{"compound": "TiNbAlC", "space_group": "P-3m1", "system": "+1.2% uniaxial strain along [1-100]", "method": "DFT (PBE)", "calculated energy band gap [eV]": 0.00}
{"compound": "ordered SnS0.5Se0.5", "space_group": "Pmn21", "method": "vdW-DF", "calculated energy band gap [eV]": 1.06}
{"compound": "Zn3CTe", "space_group": "Pmmm", "system": "P = 16 GPa", "method": "r2SCAN+D3(BJ)", "calculated energy band gap [eV]": 0.00}
{"compound": "ordered Sc0.75In0.25N", "space_group": "C2/m", "system": "(001) plane strained biaxially by -2%", "method": "DFT (PBE)", "calculated energy band gap [eV]": 0.93}